Computed values

formula & space group & case & functional & result \\
\hline
ordered LiGa0.5Al0.5O2(010) surface & C2/m, #12 & 5.7 Å film & SevenNet-0 (machine-learned potential) & surface energy σ 1.5 J/m² \\
rock-salt RbF & Fm-3m & (001) surface, 14.4 Å film & HSE06@PBE & ionization potential (IP) 7.4 eV \\
CoPtNi & P4/nmm & (100) surface, 6.6 Å film & GGA-PBEsol & surface energy σ 2.5 J/m² \\
Ga2Al3As4Sb & R3m & (11-20) surface, 4.1 Å film & GGA-PBEsol & ionization potential (IP) 5.4 eV \\